Simulation summary

According to ωB97X-D3(BJ), the gas-phase addition Mo((CH3)3CN)2Cl2 + BH3 → MoH(BH2NC(CH3)3)((CH3)3CN)Cl2 (remark: a species has a lower, rearranged form) has a r_B–H (broken bond, product geometry) of 3.27 Å, a B-H Mayer BO (cleaved bond, product) of 0.00, a r_Mo–H (new bond, product geometry) of 1.69 Å, a Mo–H Mayer bond order in the product (new bond) of 0.93, a r_B–N (new bond, product geometry) of 1.38 Å and a B–N Mayer bond order in the product (new bond) of 1.23.